CaMgSi2O6 (amorphous), reaction Ca-O + H2O → Ca-OH + H-O of one molecule with one Ca-O bond, at one 2.27 Å bond picked as typical, with the attacked Ca bonded to 6 O, and the leaving O to 1 Si and 2 Ca at angles of 117° and 135° to the bond, at the transition state by r2SCAN+rVV10 (remark: a learned potential made the glass; other bonds change too; the attacked bond doesn't fully break) => net charge on the attacked Ca by Bader partitioning 1.60 e, Bader charge of the leaving oxygen -1.45 e, AIM charge on the oxygen atom from the reactant molecule -1.38 e, QTAIM charge of the transferred H atom 0.62 e